Computed values

Task: estimate the HSE06 result for the (100) surface plane of tetragonal CuCd2InS4 (space group I-42m) (8.5 Å film).
Answer: VBM depth below vacuum 5.6 eV

Task: estimate the HSE06 result for the (101) surface of CaY2O2 (space group I4/mmm) (11.3 Å film) (remark: doubtful).
Answer: electronic density of states near the Fermi level (within about 0.2 eV) 0.542 states/eV per atom

Q: What does PBEsol give for orthorhombic MgZnHg2SeTe3 (space group Pmm2)?
A: The isotropic shear modulus μ (Hill approximation) is 15.56 GPa, the VRH Young's modulus is 41.81 GPa, the largest normal-mode wavenumber at the simulation cell's Brillouin-zone center is 275.5 cm⁻¹, the excess enthalpy over a mechanical mixture of Pmm2 MgZn3SeTe3 and Pmm2 MgHg3SeTe3 is 7.133 meV per atom, the Poisson's ratio (Voigt–Reuss–Hill average) is 0.343 and the speed of sound (longitudinal, polycrystalline) is 3.191 km s⁻¹.

Q: What does HSE06 give for the (100) surface plane of monoclinic FePd6Zn5 (space group C2/m) (19.6 Å film)?
A: The calculated band gap E_g is 0.0 eV.

Q: What does HSEsol give for hexagonal HfIr6Si4 (space group P-6m2)?
A: The electronic density of states near the Fermi level (within about 0.4 eV) is 0.280 states/eV per atom.

Q: What does r2SCAN+rVV10 give for the (11-20) surface of LaScNi2Si2 (space group P-3m1) (8.2 Å film)?
A: The electronic density of states near the Fermi level (within about 0.2 eV) is 0.530 states/eV per atom.

Q: What does DD-RSH-CAM give for a neutral Si-on-Sn antisite in CdSnSiO5 (space group C2/c) (48-atom cell)?
A: The calculated widest DOS gap near the Fermi level E_F is 5.744 eV and the calculated occupied-unoccupied gap is 5.744 eV.

Task: estimate the HSE06 result for trigonal ZrCo2P2 (space group P-3m1).
Answer: calculated band gap E_g 0.0 eV

Task: estimate the r2SCAN result for a neutral As vacancy (V_As) (site 1 of 5) in monoclinic B6As5Sb (space group Pm) (48-atom cell).
Answer: M_tot per cell 1 Bohr magnetons and maximum local spin moment 0.300 Bohr magnetons

Q: What does rev-vdW-DF2 give for monoclinic Hf4Ti2Si3Ge (space group Cm)?
A: The electronic density of states near the Fermi level (within about 0.4 eV) is 0.652 states/eV per atom.

Task: estimate the r2SCAN result for the (110) surface plane of tetragonal AgCu2 (space group I4/mmm) (9.6 Å film).
Answer: electronic density of states near the Fermi level (within about 0.2 eV) 0.254 states/eV per atom

Q: What does r2SCAN give for monoclinic CsClF2 (space group C2/m)?
A: The cell length a is 8.562 Å, the cell parameter along the b axis is 4.925 Å and the length of lattice vector c is 5.578 Å.

Q: What does revTPSS give for the (010) surface plane of monoclinic Rb2AuCuTe2 (space group C2/m) (8.1 Å film)?
A: The VBM depth below vacuum is 3.1 eV.

Task: estimate the HSE06 result for a Mo dopant on a Nb site (Mo_Nb) in cubic Ca2Nb2O7 (space group Fd-3m) (1 in 8).
Answer: calculated occupied-unoccupied gap 1.632 eV, M_tot per cell 1 Bohr magnetons and maximum local spin moment 0.601 Bohr magnetons

Task: estimate the PET-MAD-S 1.6 (machine-learned potential) result for monoclinic MoTi2Al3 (space group Pm) (remark: doubtful: it relaxed to a cell whose proportions differ from the given one's by over 8%).
Answer: V/N 16 Å^3/atom

Q: What does MACE-MPA-0 (machine-learned potential) give for MoCoGa (space group F-43m)?
A: The V/N is 15 Å^3/atom.

Task: estimate the PBEsol result for a neutral Sc vacancy (V_Sc) (site 3 of 3) in orthorhombic Sc5PS4 (space group Immm) (30-atom cell).
Answer: electronic density of states near the Fermi level (within about 0.4 eV) 0.406 states/eV per atom

Q: What does r2SCAN give for the (100) surface of BeZn2Te3 (space group Imm2) (6.3 Å film)?
A: The VBM depth below vacuum is 5.5 eV.

Task: estimate the r2SCAN result for neutral He in an interstitial position (He_i) in rhombohedral PdRhSe3 (space group R-3) (30-atom cell).
Answer: largest displacement of a host atom 0.074 Å

Task: estimate the r2SCAN result for monoclinic Cd3MnS2Se2 (space group C2/m).
Answer: V/N 21 Å^3/atom

Q: What does HSE06 give for the (110) surface plane of full-Heusler TiRu2Si (14.7 Å film)?
A: The WF is 4.2 eV.

Task: estimate the HISS result for Ba3SrRh4Co4Sn8 (space group I4mm).
Answer: calculated band gap E_g 0.0 eV

Q: What does r2SCAN+SOC give for the (110) surface plane of CuAu-type LiBi (11.8 Å film)?
A: The electronic density of states near the Fermi level (within about 0.2 eV) is 0.393 states/eV per atom.

Q: What does DSH give for a neutral Na vacancy in NaBiF6 (space group R-3) (32-atom cell) (remark: doubtful: the run may have ended in a false, metastable or unconverged electronic or spin state)?
A: The calculated widest DOS gap near the Fermi level E_F is 6.367 eV, the calculated occupied-unoccupied gap is 0.000 eV and the maximum local spin moment is 0.173 Bohr magnetons.